DFT results

DFT-r2SCAN predicts that an O atom (bonded to 2 In and 2 Ga; 2.79 Å from the defect) at an O vacancy (charge 0; the missing O was bonded to 2 In and 1 Ga; nearest metals In at 1.7 Å, In at 2.1 Å, Ga at 2.4 Å, Ga at 3.1 Å and Ga at 3.4 Å) in a-InGaZnO4 model prepared by cooling at 270 K/ps (remark: such values missed their lab check; a learned potential made the glass; the structure isn't a minimum in HSE06) has a quadrupole coupling C_Q of ¹⁷O of 2.10 MHz and a field-gradient asymmetry η of 0.87.